Q: What does HSE06@PBE give for CaC2-II(010) [C2/c] (slab thickness = 8.2 Å)?
A: The calculated smallest direct gap is 3.397 eV.

Q: What does r2SCAN give for SnSi3C2Ge2(11-20) [P3m1] (slab thickness = 9.1 Å)?
A: The ionization potential is 4.60 eV.

Q: What does PET-OMAD-S (machine-learned potential) give for ordered RuGe0.5Si0.5(100) [P21] (slab thickness = 9.5 Å)?
A: The surface energy is 2.05 J/m2.

Task: estimate the optB88-vdW result for the (100) surface plane of FeNi4 intermetallic [C2/m] (slab thickness = 10.8 Å).
Answer: work function 4.77 eV
Experiment gives FeNi4 (Fm-3m) a work function of 5 eV.

Task: estimate the r2SCAN result for a sheet of PbZnO2 [P4mm] (3 layers).
Answer: hole mass (harmonic mean over directions) 0.546 m_e

Task: estimate the PET-OMat-S (machine-learned potential) result for Ba2ZnPBi [Ima2].
Answer: highest zone-centre vibration of the computed cell 220.0 cm⁻¹

Q: What does PBEsol give for Ca2AsH [P4/mmm]?
A: The volume is 21.3 Å³/atom.

Q: What does revPBE give for the Sr(Ba) defect (site 2 of 2) in barium zirconium hafnium oxide Ba3Zr2HfO9 [P-3m1] (1 of 6 replaced) (remark: doubtful: it includes the strain energy of another functional's geometry)?
A: The substitution energy is 0.19 eV.

Q: What does PBE give for the cobalt tungsten phosphide CoWP [Pnma]?
A: The volume is 12.2 Å³/atom.

Q: What does PBEsol give for a neutral Al-on-In antisite in ScInAlN3 [P3m1] (24-atom cell)?
A: The mean outward shift of the defect site's first shell of neighbours is -0.118 Å and the largest shift of a host atom is 0.123 Å.

Q: What does PBE+D3(BJ) give for a neutral Mo vacancy (next to 3 S and 3 Se) in Mo2S3Se [P3m1] (24-atom cell, from the pure elements)?
A: The formation energy is 5.82 eV.

Q: What does r2SCAN give for ordered Hf0.5Ti0.5H [Pm]?
A: The density of states within about 0.4 eV of the Fermi level is 0.494 states/eV per atom.